Calculated properties

GGA-PBEsol gives ordered Zr0.5Ti0.5Ge0.5Si1.5 (C2, monoclinic) an enthalpy of formation of -0.61 eV atom⁻¹.
r2SCAN meta-GGA predicts that Pt4Au5 (I4/mmm, tetragonal) has an enthalpy of formation of 0.04 eV atom⁻¹.
r2SCAN meta-GGA predicts that Ge3Cl8 (P2_1/c, monoclinic) (remark: doubtful: it includes the strain energy of another functional's geometry) has an enthalpy of formation of -0.83 eV atom⁻¹.
DFT-LDA predicts that Cr2Se2ClI (Pmm2) (remark: doubtful: it includes the strain energy of another functional's geometry) has an enthalpy of formation of -0.69 eV atom⁻¹.
r²SCAN+D3(BJ) predicts that stishovite (SiO2) (P42/mnm) has an enthalpy of formation of -2.94 eV atom⁻¹. Experimentally, SiO2 (P42/mnm) has a formation enthalpy of -874.4 kJ/mol (stishovite, 298 K).
rev-vdW-DF2 gives NbWCl8 (C2, monoclinic) an enthalpy of formation of -1.23 eV atom⁻¹.
mBEEF predicts that HfFePtAl (F-43m, cubic) (remark: doubtful: it includes the strain energy of another functional's geometry) has an enthalpy of formation of -0.88 eV atom⁻¹.
MACE-MPA-0 (machine-learned potential) gives KGaS2 (Pna21) an enthalpy of formation of -1.00 eV atom⁻¹.
r2SCAN meta-GGA predicts that Y3Lu3Ru4Ni2 (I4/mmm, tetragonal) has an enthalpy of formation of -0.43 eV atom⁻¹.
rev-vdW-DF2 gives CeCuAl (P-62m, hexagonal) (remark: doubtful: it includes the strain energy of another functional's geometry) an enthalpy of formation of -0.31 eV atom⁻¹.
r2SCAN meta-GGA gives BaPb2Nb2O8 (R3m, rhombohedral) an enthalpy of formation of -2.50 eV atom⁻¹.
GGA-PBEsol predicts that Hf7CrZn4N4 (Cm) has an enthalpy of formation of -0.92 eV atom⁻¹.
GGA-PBEsol predicts that ordered In0.6Ga0.4As0.5P0.3Sb0.2 (Cm, monoclinic) has an enthalpy of formation of -0.16 eV atom⁻¹.
r2SCAN meta-GGA gives an atomically thin sheet of NbW2Mo2S10 (Cm, monoclinic) (number of layers: 1) (remark: doubtful: it includes the strain energy of another functional's geometry) an enthalpy of formation of -1.00 eV atom⁻¹.
r2SCAN meta-GGA predicts that Zr2ScFe2Cu (I4mm, tetragonal) has an enthalpy of formation of -0.04 eV atom⁻¹.
GGA-PBEsol predicts that IrRhZnAl (P-43m) has an enthalpy of formation of -0.68 eV atom⁻¹.
PET-OMAD-S (machine-learned potential) gives Sc3RuPt2 (P-3m1, trigonal) an enthalpy of formation of -1.02 eV atom⁻¹.
HSE06 hybrid DFT predicts that Co4Pd3Ni3 (P3m1, trigonal) has an enthalpy of formation of -0.13 eV atom⁻¹.
r2SCAN meta-GGA gives Sc2GeTe (R3m, rhombohedral) (remark: doubtful: it includes the strain energy of another functional's geometry) an enthalpy of formation of -1.11 eV atom⁻¹.
SG4 gives ordered Cd0.5Zn0.5GeAs2 (I-4, tetragonal) an enthalpy of formation of -0.05 eV atom⁻¹.
r2SCAN meta-GGA predicts that PBr5 (Pbcm) (remark: doubtful: it includes the strain energy of another functional's geometry) has an enthalpy of formation of -0.51 eV atom⁻¹. In the lab, PBr5 (Pbcm) shows a formation enthalpy of -269.9 kJ/mol (298.15 K).
GGA-PBEsol gives YRuZn2 (I4/mmm, tetragonal) an enthalpy of formation of -0.26 eV atom⁻¹.
HSE06 hybrid DFT gives BaAgBiSe3 (P2_1/m, monoclinic) an enthalpy of formation of -0.99 eV atom⁻¹.
r2SCAN meta-GGA predicts that ordered Mo1.5W1.5Si (R32, rhombohedral) has an enthalpy of formation of -0.20 eV atom⁻¹.